First-principles data

formula & symmetry & theory & ΔE$_{f}$ [eV/atom] \\
\hline
ThTi$_{2}$Si$_{2}$C & P4/mmm & PBE & -0.79 \\
NSOF$_{5}$ & P$\bar{1}$ & r2SCAN+D4 & -1.27 \\
YRu$_{4}$Sn$_{6}$ & I$\bar{4}$2m & r²SCAN & -0.33 \\
SrEuP$_{2}$O$_{6}$ & P3m1 & r²SCAN & -2.77 \\
Sr$_{2}$Lu$_{6}$O$_{11}$ & Fdd2 & HSE06 & -3.43 \\
barium zincate & Fd$\bar{3}$m & r2SCANh & -1.44 \\
Ni2MnCl6 & P-31m & r2SCAN+U & -1.23 \\
SrHgPb & P3m1 & r²SCAN & -0.55 \\